Computed values

rev-vdW-DF2 run on BiSb3Se2S4 (Pm) finished: ΔE_mix vs. Cm BiSb3Se6 and Cm BiSb3S6 = -6.612 meV/atom